{"formula": "vanadium", "sg": "Im-3m", "case": "Cl at a vacancy trap site, vacancies in equilibrium, under 1 bar of Cl2, if no compound forms", "xc": "r²SCAN", "remark": "not checked against measurements; run without spin, though r2SCAN would give the crystal moments", "log10 of the equilibrium concentration of dissolved Cl in atoms per host atom at 100 °C": -16.5, "log10 of the equilibrium concentration of dissolved Cl in atoms per host atom at 400 °C": -10.5, "log10 of the equilibrium concentration of dissolved Cl in atoms per host atom at 800 °C": -7.7}